Formula & Symmetry & Case & Theory & Remark & Result \\
\hline
pristine rhodium (111) substrate & - & surface Rh atom (bonded to 9 Rh, and to C and Al of the adsorbate; 0.2 Å above the adsorbate-free surface's top heavy atom; one of 2 alike) beside intact adsorbed AlMe3, θ = 1.01 nm⁻² & PBEsol ΔSCF on r²SCAN+rVV10 geometries & its lab check passed, but had no case like this & Rh 3d5/2 core-level binding energy (CLBE, Fermi-level reference, aligned to one measured peak) 307.12 eV; Rh 3d5/2 relative binding energy (substrate line set to zero) -0.09 eV \\
clean (0001) surface of ruthenium & - & reaction MoOF4 → MoOF3* + F*, 1.01 nm² surface unit cell, gas-phase pressure of 10 Pa & transition-state theory on rev-vdW-DF2//r²SCAN+rVV10 & this method missed its lab check on sticking probabilities; a higher saddle may lie on the way; the adsorbed molecule has a nearly broken bond & activation energy of the reaction from the adsorbed state, from the local Arrhenius slope at 250 °C 0.15 eV; lg(k/s⁻¹) for the reaction starting from the adsorbed state, 250 °C 11.3; lg(r_f / s⁻¹) per site, reverse reaction excluded, T = 250 °C 4.2 \\
SiO2 (amorphous, OH surface density 4.1/nm²) & - & etch step (*O)2SiF2 + HCl(g) + NH3(g) → (*O)SiClF2 + *OH + NH3(g) (HCl breaking the Si-O back bond, with NH3 as the proton's relay; once the site has reacted with 1 HF), at the silicon atom that originally has 1.57 and 1.58 Å Si-F bonds and 1.60 and 1.61 Å Si-O bonds, losing the 1.61 Å bond, 1.45 nm² per cell & r²SCAN+rVV10 & one patch of a glass that a learned potential made; one site of one small amorphous model; the saddle covers only a later part of the step; the surface is metastable, as it has a lower form; charges from the smooth valence density & AIM atomic charge of the reacting Si at the TS geometry 3.21 e; AIM atomic charge of the reacting O at the TS geometry -1.50 e; AIM atomic charge of the reacting Cl at the TS geometry -0.76 e; AIM atomic charge of the reacting N at the TS geometry -1.30 e \\
a-InGaZnO4 cooled at a rate of 270 × 10¹² K/s & - & O atom (neighbours Ga at 1.90 Å (which has 3 O), Zn at 1.97 Å (5 O), Ga at 2.02 Å (4 O), In at 2.19 Å (6 O); 3.03 Å from the defect) at an O vacancy (charge +1; the missing O was bonded to 2 In and 1 Ga; nearest metals Ga at 1.8 Å, In at 2.0 Å, In at 2.5 Å, Ga at 3.5 Å and In at 3.5 Å) & LAK on r²SCAN geometries & a learned potential made the glass; this form is never the stable one in HSE06 & N_s↑ − N_s↓ in the atom's PAW sphere 0.005 electrons; p-electron spin moment of the atom within its PAW sphere 0.044 electrons \\
gas-phase reaction TaF4(NEt2) → TaF4 + NEt2 & - & - & a collision-limit estimate on r²SCAN-D4//PBE0-D3(BJ) & not checked against measurements & upper-bound log10 k(p→∞) at 200 °C, with k in s⁻¹ -17.9; upper-bound log10 k(p→∞) at 300 °C, with k in s⁻¹ -11.3; upper-bound log10 k(p→∞) at 400 °C, with k in s⁻¹ -6.7 \\
Ca3Pb & Pm-3m & r2SCAN structure & LAK & its Fermi surface is small, so slight doping could change this greatly; it has a gap, or nearly one, in some functional, so may be no metal; the lattice has imaginary phonons at 295 K in one or more functionals & Sharvin conductance per unit area through the (001) plane 0.0164 ×10¹⁵ S/m²; Sharvin conductance per unit area through the (110) plane 0.0172 ×10¹⁵ S/m²; Sharvin conductance per unit area through the (111) plane 0.0174 ×10¹⁵ S/m² \\
Si(100)-p(2×2) (clean, buckled dimers) & - & Al atom (bonded to 3 C, and to Si of the surface) of intact adsorbed AlEt3, θ = 0.85 nm⁻² & HSE06 ΔSCF on r²SCAN+rVV10 geometries & not checked against measurements; at best metastable, as a reacted form is lower & ΔE_B(Al 2p3/2) vs. gas-phase Al(C2H5)3 (Al bonded to 3 C) -2.40 eV \\
MoO2(acac)2 adsorbed on Mo(321) & - & acac: acetylacetonate & detailed balance with unit sticking on rev-vdW-DF2 & this method missed its lab check on binding energies; some starts fell apart, so it may be short-lived & lg(k_des/s⁻¹) at T = 200 °C -50.9; lg(k_des/s⁻¹) at T = 300 °C -38.3; lg(k_des/s⁻¹) at T = 400 °C -29.4 \\
monoclinic gallium(III) oxide & - & C_O-V_O, charge +1, spin 1/2, on the O site with 3 Ga at a mean 1.91 Å and the O site with 4 Ga at a mean 2.01 Å, about Cs symmetry, nucleus: Ga with 4 O at 1.79 to 2.04 Å, part of the defect, 4.96 Å from the atom with the most spin & HSE06 & this charge is never the stable one; the isotropic part lacks core polarization & gallium-69 hyperfine parameter along the principal axis of weakest coupling -0.05 MHz; ⁶⁹Ga A-tensor eigenvalue of intermediate magnitude -0.07 MHz; gallium-69 hyperfine parameter along the principal axis of strongest coupling 0.36 MHz \\
hydrogen interstitial (H_i) in amorphous In-Zn oxide with In:Zn = 5:1 & - & total charge -1, hydroxyl O with neighbours Zn (1.97 Å) and In (2.18 Å), 1.77 Å between H and the next O & r2SCAN & a learned potential made the glass; this method's wavenumbers just missed their lab check & harmonic O-H stretching frequency 3479 1/cm; length of the O–H bond 0.974 angstrom; Bader atomic charge of H 0.58 e \\
gas-phase reaction MoOF3 → MoF3 + O & - & - & RPBE//PBE0-D3(BJ) & not checked against measurements & heat of reaction, ΔH, at 298 K 613.5 kJ mol⁻¹ \\
m-HfO2 (-101) slab in vacuum (P21/c, 8 cation layers) & - & with 1 adsorbed HCl per face in a 35 Å² surface unit cell & LDA on r²SCAN+rVV10 geometries & not checked against measurements; sensitive to the arrangement of H & unsigned vacuum potential jump ΔV_vac between opposite faces 0.01 eV \\
amorphous Al2O3 film on amorphous InGaZn4O7 & - & O atom (bonded to 1 Ga at 1.92 Å, 1 In at 2.17 Å and 2 Zn at 2.21 to 2.29 Å; 6.4 Å into the amorphous InGaZn4O7 from the interface) in a stack & HSE06 ΔSCF & atoms' shifts narrowly missed their lab check; one small model of the interface & O 1s binding energy shift relative to the average inside the amorphous InGaZn4O7 0.35 eV \\
monoclinic zirconium dioxide & - & Nb_Zr-H_i, charge -1, C1 symmetry, local vibrational mode: the 2nd highest of 3 & r2SCAN & - & fractional contribution of the defect's hydrogen atom to the kinetic energy of the mode 0.95; mode kinetic energy fraction on O at 2.14 Å from the defect's H 0.03 \\
amorphous In-Ga-Zn oxide (In:Ga:Zn = 1:3:2) & - & 96 O atoms, defect-free, quenched sample 1 & r2SCAN & not checked against measurements; a learned potential made the glass & average initial-state O 1s binding energy shift of the 27 atoms bonded to 2 Ga and 1 Zn, relative to the average over all O atoms -0.06 eV; average initial-state O 1s binding energy shift of the 4 atoms bonded to 2 Ga and 2 Zn, relative to the average over all O atoms 0.42 eV; mean O 1s core-level binding-energy shift in the initial-state approximation for the 8 sites bonded to 3 Ga, with respect to the mean of all O sites 0.25 eV; average initial-state O 1s binding energy shift of the 4 atoms bonded to 1 Ga and 2 Zn, relative to the average over all O atoms -0.16 eV; average initial-state O 1s binding energy shift of the 3 atoms bonded to 1 Ga and 3 Zn, relative to the average over all O atoms 0.18 eV; average initial-state O 1s binding energy shift of the 4 atoms bonded to 2 In and 1 Ga, relative to the average over all O atoms -0.15 eV \\
pristine cobalt (0001) substrate & - & surface Co atom (bonded to 9 Co, and to O and Mo of the adsorbate; 0.1 Å below the adsorbate-free surface's top heavy atom) beside the adsorbed product of the step MoO2Cl* → MoO2* + Cl* (earlier: MoO2Cl2 dissociates at its bond to Cl), θ = 1.19 nm⁻² & PBEsol ΔSCF on r²SCAN+rVV10 geometries & its lab check passed, but had no case like this; the product may have lower forms; about the mean of a spin-split line & Co 2p3/2 relative binding energy (substrate line set to zero) -0.09 eV \\
gaseous SiCpMe & - & name: (cyclopentadienyl)(methyl)silicon & ωB97X-D3(BJ) & - & Hirshfeld charge of the silicon atom 0.15 e; Hirshfeld (stockholder) charge of coordinated cyclopentadienyl -0.02 e; Hirshfeld fragment charge of the CH3 ligand -0.13 e \\
gaseous As2H4⁺ & - & doublet, cation of: diarsane & ωB97X-D3(BJ) & - & q_Hirshfeld per AsH2 group 0.50 e; Hirshfeld spin per AsH2 unit 0.50 \\
clean (110) surface of tungsten & - & Mo(CO)6 adsorbed on a full inhibitor layer of iodoethane (bound by EtI → C2H4* + I* + ½ H2; 2.7 per nm²), less one molecule per cell,, 1.48 nm² of surface per supercell & transition-state theory on optB88-vdW//r²SCAN+rVV10 & not checked against measurements; the reference layer relaxed to a lower form; with estimated vibrations & lg(k_des/s⁻¹), molecular desorption, T = 150 °C 11.2; lg(k_des/s⁻¹), molecular desorption, T = 250 °C 12.8 \\
Pd3Te2 & Cmcm, orthorhombic & r2SCAN-relaxed structure, a < c < b & LAK & - & Sharvin conductance per unit area through the (111) plane 0.611 ×10¹⁵ S/m² \\
gas-phase reaction B(CH2SiMe3)Cl2 → BCl2 + CH2SiMe3 & - & - & a collision-limit estimate on ωB97M-V//PBE0-D3(BJ) & not checked against measurements & upper-bound log10 k(p→∞) at 200 °C, with k in s⁻¹ -30.7; upper-bound log10 k(p→∞) at 300 °C, with k in s⁻¹ -21.7; upper-bound log10 k(p→∞) at 400 °C, with k in s⁻¹ -15.5 \\
Cu adatom at a close-packed Al(100) step & - & - & r²SCAN+rVV10 & - & energy change for attachment to the step from the lower terrace, relative to the terrace site -0.189 eV \\
In-Ga-Zn oxide (amorphous, 2:3:1 metal atomic ratio) & - & In atom (neighbours O at 2.08, 2.09, 2.10 and 2.18 Å; nearest metal Ga at 2.96 Å; 1.67 Å from the defect) with the most spin in its sphere at an O vacancy holding one H (charge 0; as H on metal; the missing O was bonded to 2 In and 2 Ga; nearest metals In at 1.7 Å, Zn at 1.8 Å, Ga at 2.2 Å, Ga at 3.2 Å and Ga at 3.6 Å) & r2SCAN & a learned potential made the glass; it may ionize in a larger cell; this form is never the stable one in HSE06 & N_s↑ − N_s↓ in the atom's PAW sphere 0.054 electrons; p-electron spin moment of the atom within its PAW sphere 0.057 electrons; d-projected spin population within the atomic PAW sphere 0.018 electrons \\
AlN with 12.5% cation-site Si doping compensated by 4.17% cation-site vacancies in the layered-hexagonal (h-BN-type) phase, layers held planar & - & stress-free, Al40Si6N48 SQS supercell, one configuration & HSE06 on r²SCAN+rVV10 geometries & not checked against measurements & total energy relative to the wurtzite structure 219.0 meV per formula unit \\
an isolated pair of neutral Si and S atoms & - & lowest electronic state found, relative to the separate atoms & scalar-relativistic Hartree-Fock & not checked against measurements & interaction energy at a separation of 1.5 Å 1.897 eV; interaction energy at a separation of 1.6 Å -1.113 eV \\
gas-phase dissociation Ta(NtBu)(NMe2)3⁻ → Ta(NMe2)3⁻ + NtBu & - & - & ωB97M-V//ωB97X-D3(BJ) & not checked against measurements; the ion is at best metastable & dissociation energy at 0 K 5.96 eV \\
rs-Al0.83Sc0.17N with 4.17 cation% Y & - & stress-free, Al38Sc8Y2N48 SQS supercell, one configuration & PBEsol & not checked against measurements & lattice constant a 4.178 angstrom \\
In-Ga-Zn oxide (amorphous, 2:2:1 metal atomic ratio) & - & O atom (bonded to 2 In and 1 Ga; 3.36 Å from the defect) at interstitial H (charge +1; as a hydroxyl; nearest metals Ga at 2.2 Å, Ga at 2.5 Å, Ga at 2.7 Å, In at 2.8 Å and Ga at 3.3 Å) & r2SCAN & such values missed their lab check; a learned potential made the glass & ¹⁷O NMR quadrupolar coupling parameter C_Q 5.40 MHz; η (EFG) 0.73 \\
Al,Ce-codoped t-HfO2 (P42/nmc) with 12.5% Al and 6.25% Ce on the cation sublattice and 3.12% of O sites vacant for charge compensation & - & stress-free, Hf26Al4Ce2O62 SQS supercell, one configuration & r2SCAN & the same calculation in r2SCAN+rVV10 missed its lab check; the tetragonal cell is distorted, and is tetragonal only on average & energy relative to the polar orthorhombic Pca2_1 phase -45.8 meV per formula unit \\
adsorbed N(CH3)2 layer on the Si-terminated (210) surface of HfSi (lattice constants b < c < a) & - & slab area 1.07 × 10⁻¹⁴ cm² per cell & rev-vdW-DF2 & not checked against measurements & average formation energy per adsorbate at a coverage of 0.9 nm⁻², relative to gas-phase CH4, NH3 and H2 0.99 eV; average formation energy per adsorbate at a coverage of 1.9 nm⁻², relative to gas-phase CH4, NH3 and H2 0.96 eV; average formation energy per adsorbate at a coverage of 2.8 nm⁻², relative to gas-phase CH4, NH3 and H2 0.98 eV; average formation energy per adsorbate at a coverage of 3.7 nm⁻², relative to gas-phase CH4, NH3 and H2 0.98 eV; average formation energy per adsorbate at a coverage of 4.7 nm⁻², relative to gas-phase CH4, NH3 and H2 1.08 eV; average formation energy per adsorbate at a coverage of 5.6 nm⁻², relative to gas-phase CH4, NH3 and H2 1.41 eV \\
In-Ga-Zn oxide (amorphous, 10:1:1 metal atomic ratio) & - & O atom (bonded to 4 In at 2.11 to 2.32 Å), pristine structure from quench run 2 & r²SCAN with semicore states & such values missed their lab check; a learned potential made the glass; the sign means little, as η is near 1 & ¹⁷O NMR quadrupolar coupling parameter C_Q 2.35 MHz \\
reaction 13/3 Al(CH3)3(g) + TiF4(g) → Al3Ti(s) + 4/3 AlF3(g) + 13/2 C2H6(g) & - & - & optB88-vdW//rev-vdW-DF2 & this method missed its lab check, putting depositions too far uphill & electronic contribution to the reaction energy -4.31 eV; ΔG at 200 °C with each gas at 1 bar -3.79 eV; ΔG at 300 °C with each gas at 1 bar -3.78 eV; ΔG at 400 °C with each gas at 1 bar -3.75 eV \\